Simulation summary

Crystal & Space group & Functional & Volume [Å³ per atom] \\
\hline
Ti2Ta8O & C2/m & r2SCAN & 16.5 \\
YZrPd$_{6}$ & #123 & r2SCAN & 16.5 \\
ScIn(BO$_{3}$)$_{2}$ & #148 & r2SCAN & 10.2 \\
Ba$_{2}$CeTcO$_{6}$ & #225 & PBEsol & 14.8 \\